{"compound": "ordered GeSe0.5S0.5", "space_group": "#160", "system": "conduction-band electrons", "method": "r2SCAN + spin-orbit coupling", "remark": "The undoped crystal's own electrons and holes change the coefficient by 10 μV/K or more up to 10¹⁹ per cm³ at 600 K and up to 10¹⁹ at 900 K, and the second set's often at heavier doping and lower temperature too. Those values hang on the gap, and on giving electrons and holes the same relaxation time. r2SCAN usually makes a gap too narrow. HSE06 gives these bands a gap of 0.64 eV", "S (900 K, doping 1e+18 cm⁻³) [uV/K]": -90, "S (900 K, doping 1e+19 cm⁻³) [uV/K]": -197, "S (900 K, doping 1e+20 cm⁻³) [uV/K]": -266, "S (900 K, doping 1e+21 cm⁻³) [uV/K]": -109}
{"compound": "AlCoMnTa", "space_group": "#216", "system": "conduction-band electrons", "method": "r2SCAN + spin-orbit coupling", "remark": "The undoped crystal's own electrons and holes change the coefficient by 10 μV/K or more up to 10¹⁹ per cm³ at 600 K and up to 10²⁰ at 900 K, and the second set's often at heavier doping and lower temperature too. Those values, of which some even have their sign reversed, hang on the gap, and on giving electrons and holes the same relaxation time. HSE06 gives these bands a gap of 1.33 eV", "S (300 K, doping 1e+18 cm⁻³) [uV/K]": -670, "S (300 K, doping 1e+19 cm⁻³) [uV/K]": -475, "S (300 K, doping 1e+20 cm⁻³) [uV/K]": -291, "S (300 K, doping 1e+21 cm⁻³) [uV/K]": -167}
{"compound": "FeCo3Ca6O12", "space_group": "#5", "method": "r2SCAN+U and HSE06", "position of the strongest infrared absorption band [cm⁻¹]": 328, "integrated molar absorption coefficient of the strongest IR band [km/mol]": 3038, "infrared intensity sum [km/mol]": 14769, "maximum polar LO phonon wavenumber [cm⁻¹]": 676}
{"compound": "spiroffite (Mn2Te3O8)", "system": "at 300 K", "method": "r2SCAN+U", "cutoff frequency for 50% of the phonon heat transport in 100 nm grains [cm⁻¹]": 44, "cutoff frequency for 90% of the phonon heat transport in 100 nm grains [cm⁻¹]": 253}